Computed values

A complex of substitutional Sc on the Si site and substitutional vanadium on the Si site in 4H-SiC (4H polytype, charge -1, spin 1/2, on the quasi-cubic site of Si and the quasi-cubic site of Si, about C1 symmetry, nucleus: Si with 4 C at 1.86 to 1.89 Å, 3.07 Å from the atom with the most spin, mean of 2 alike) was studied in DFT-HSE06, where its spin density integrated over the atom's Voronoi cell equals 0.008 electrons, its s-projected spin magnetization within the atom's PAW sphere equals 0.003 electrons and its p-orbital spin population in the atom's PAW sphere equals 0.004 electrons.
Within DD-PBE0 on HSE06 geometries, a complex of substitutional Mg on the Hf site and Cu in an interstitial position in monoclinic HfO2 [P21/c, monoclinic] (charge 0, spin 1/2, about C1 symmetry, nucleus: Hf with 7 O at 2.00 to 2.28 Å, 3.77 Å from the atom with the most spin) is found to have a spin density integrated over the atom's Voronoi cell of 0.003 electrons.
Within DD-PBE0 on HSE06 geometries, a complex of substitutional La on the Zr site and substitutional N on the O site in HfZrO4 [Pc, monoclinic] (polar orthorhombic phase, Hf and Zr in alternate (001) planes, charge +1, spin 1/2, on the O site with 2 Hf and 2 Zr at a mean 2.19 Å, about C1 symmetry, nucleus: Zr with 6 O at 1.97 to 2.25 Å and 1 N at 2.17 Å, 2.17 Å from the atom with the most spin) is found to have a spin density integrated over the atom's Voronoi cell of -0.007 electrons.
Au on Si's site next to interstitial Fe in diamond cubic Si [Fd-3m] (charge +1, spin 1, about Cs symmetry, nucleus: Si with 4 Si at 2.35 to 2.41 Å and 1 Fe at 2.66 Å, 2.66 Å from the atom with the most spin) was studied in DD-PBE0 on HSE06 geometries (remark: may be spin-contaminated), where its spin density integrated over the atom's Voronoi cell equals 0.013 electrons.
Substitutional S on the Si site in zinc blende SiGe [F-43m, cubic] (an ordered alloy, charge +1, spin 1/2, about Td symmetry, nucleus: Si with 4 Ge at 2.40 to 2.41 Å, 5.97 Å from the atom with the most spin, mean of 12 alike) was studied in DFT-HSE06, where its spin density integrated over the atom's Voronoi cell equals 0.008 electrons, its s-projected spin magnetization within the atom's PAW sphere equals 0.001 electrons and its p-orbital spin population in the atom's PAW sphere equals 0.002 electrons.
Within PBEsol on HSE06 geometries, a complex of substitutional F on the O site and H in an interstitial position in zircon-type HfSiO4 (charge -1, spin 1/2, about C1 symmetry, nucleus: Si with 1 H at 1.47 Å, 3 O at 1.65 to 1.67 Å and 1 F at 1.98 Å, 3.59 Å from the atom with the most spin) (remark: this charge is never the stable one) is found to have a spin density integrated over the atom's Voronoi cell of 0.022 electrons.
Substitutional Pb on the Ga site in monoclinic Ga2O3 (charge 0, spin 1/2, on the Ga site with 6 O at a mean 2.00 Å, about Cs symmetry, nucleus: Pb with 6 O at 2.19 to 2.35 Å, part of the defect and with the most spin) was studied in PBEsol on HSE06 geometries (remark: this charge is never the stable one), where its spin density integrated over the atom's Voronoi cell equals 0.244 electrons.
Cr in an interstitial position in diamond-cubic Ge [Fd-3m, cubic] (at the measured lattice, charge +1, spin 5/2, about Td symmetry, nucleus: Ge with 4 Ge at 2.45 Å, 4.71 Å from the atom with the most spin, mean of 12 alike) was studied in PBEsol on HSE06 geometries, where its spin density integrated over the atom's Voronoi cell equals 0.009 electrons.